Computed values

crystal & method & result \\
\hline
Ga for Si in plane 1 (site 3, with 2 Ti and 3 Si as neighbours) at a contact of amorphous Ti0.50Si0.50 on Si, sample 15 & PET-MAD (a learned potential, unrelaxed) & segregation energy E_seg from the bulk -0.394 eV \\
Cu Σ11(332) GB with C segregated to interstitial site 1 in a 2× supercell & r2SCAN (on a learned potential's structure, mesh ang: 32) & segregation energy per point defect -1.03 eV \\
oxygen on Al(111) at -3% strain & PET-MAD (a learned potential) & E_ads(O) at 1/4 ML -5.38 eV; oxygen adsorption energy for the coverage step from 1/4 to 1/2 ML -5.48 eV; differential O chemisorption energy (1/2 → 1 ML) -5.75 eV; surface-normal vibrational wavenumber of O at 1/4 ML 427 cm^-1 \\
oxygen on a monolayer of Pt on Ru(0001), after 3 L of O2 at 400 K & kinetic Monte Carlo on PET-MAD (a learned potential) & θO 0.40 ML \\